DFT results

HSEsol gives tetragonal AgBr<sub>2</sub> [I-4] a computed direct band gap of 1.10 eV, a ρ of 4.59 g/cm³ and a decomposition energy (negative if stable) of 101 meV atom⁻¹. PBE+U predicts that rhombohedral Li<sub>2</sub>CoCrO<sub>4</sub> [R-3m] has a computed direct band gap of 2.30 eV. HSE06 predicts that orthorhombic AuS<sub>2</sub>I [Pnnm] has a computed direct band gap of 1.70 eV. HSE06 predicts that tetragonal CuZn<sub>2</sub>AlSe<sub>4</sub> [P-42c] has a computed direct band gap of 2.23 eV. HSE06 predicts that monoclinic LaZrF<sub>7</sub> [P2<sub>1</sub>] has a computed direct band gap of 8.60 eV. HSE06 predicts that cubic BaSrDyNbO<sub>6</sub> [F-43m] (remark: 4f levels left out) has a computed direct band gap of 4.55 eV. PBE gives double perovskite Rb2NaBiF6 a computed direct band gap of 5.01 eV. r2SCAN+U+rVV10 predicts that monoclinic Li<sub>13</sub>Cr<sub>5</sub>O<sub>18</sub> [C2] has a computed direct band gap of 0.73 eV. r2SCAN+U gives NiCrSiO5 [C2/c] a computed direct band gap of 0.25 eV. HSEsol gives monoclinic Sr<sub>2</sub>Br<sub>3</sub> [C2/m] a computed direct band gap of 0.86 eV, a ρ of 3.55 g/cm³ and a decomposition energy (negative if stable) of 94 meV atom⁻¹. r2SCAN+U gives CrVF4 [C2/m] a computed direct band gap of 2.39 eV. HSE06 predicts that orthorhombic Rb<sub>2</sub>TlInH<sub>4</sub> [Amm2] has a computed direct band gap of 1.04 eV, a computed E<sub>g</sub> (with SOC) of 1.06 eV, a ρ of 4.20 g/cm³ and a decomposition energy (negative if stable) of 27 meV atom⁻¹. HSE06 predicts that TlAgS2 [I-42d] has a computed direct band gap of 0.51 eV, a ρ of 6.06 g/cm³ and a decomposition energy (negative if stable) of -17 meV atom⁻¹. HSE06 predicts that Na2Pb2Se3 [C2/c] has a computed direct band gap of 1.90 eV. HSE06 predicts that orthorhombic lithium trifluoroberyllate [Ibam] has a computed direct band gap of 9.97 eV, a ρ of 1.97 g/cm³ and a decomposition energy (negative if stable) of 4 meV atom⁻¹. HSE06 predicts that K2InCl3 [Cmmm] has a computed direct band gap of 4.25 eV. r2SCAN gives orthorhombic KTlI<sub>2</sub> [Cmm2] a computed direct band gap of 3.40 eV. HSE06 gives ZrNI [Cmcm] a computed direct band gap of 2.65 eV. HSE06 predicts that tetragonal TlLaO<sub>2</sub>Cl<sub>2</sub> [P4mm] has a computed direct band gap of 1.60 eV. r2SCAN+U predicts that rhombohedral FeAlO<sub>3</sub> [R32] has a computed direct band gap of 2.53 eV. r2SCAN predicts that trigonal BaMg<sub>2</sub>Sb<sub>2</sub> [P-3m1] has a computed direct band gap of 1.97 eV. HSE06 gives trigonal Ca<sub>5</sub>SiSb<sub>2</sub> [P-3m1] a computed direct band gap of 1.29 eV. HSE06 gives Na2CdO2 [Iba2] a computed direct band gap of 2.29 eV. r2SCAN+rVV10 predicts that monoclinic KNa<sub>3</sub>TeO<sub>5</sub> [C2/m] has a computed direct band gap of 2.65 eV.